When BaCaSi (barium calcium silicide) [Pnma] is calculated with r2SCAN, the bulk/shear modulus ratio is 1.63, the compressional wave velocity is 4.19 km s⁻¹, the transverse sound velocity is 2.43 km s⁻¹, the Debye-averaged speed of sound is 2.70 km s⁻¹, the Debye temperature is 250 K and the glass limit of κ_lat is 0.49 W/m-K.